{"compound": "arsenic on the gallium site near the interface of Al₂O₃ on cation-terminated In₀.₅Ga₀.₅As(001)", "system": "In₀.₅Ga₀.₅As side of interface 1 (upper cation-terminated (001) face, against Al₂O₃), 3.1 Å deep, coordinated by 4 As", "method": "HSE", "remark": "one site in one model; this method missed its lab check", "A_iso(75As) of the atom with the highest spin population, q = +1 [MHz]": 275.5}